Compound; Space group; Theory; Magnetic moment [μB/atom]
Sc2O3; R-3c; HSE06 hybrid DFT; 0.00